DFT results

r²SCAN gives CaTiIr2 (P4/mmm, no. 123) a plasma frequency of 5.40 eV, an rms electron group velocity at EF of 7.42 ×10⁵ m/s, a ρ0 × λ of 12.9 ×10⁻¹⁶ Ω m², a smallest intraband plasma frequency of 5.10 eV, a ħω_p (max) of 5.95 eV and a resistivity scaling figure of merit ρλ for the best axis of 9.71 ×10⁻¹⁶ Ω m².
r²SCAN gives MnRuSi2 (Pmma, no. 51) a plasma frequency of 5.21 eV, an rms electron group velocity at EF of 5.40 ×10⁵ m/s, a ρ0 × λ of 11.1 ×10⁻¹⁶ Ω m², a smallest intraband plasma frequency of 4.14 eV, a ħω_p (max) of 5.87 eV and a resistivity scaling figure of merit ρλ for the best axis of 8.52 ×10⁻¹⁶ Ω m².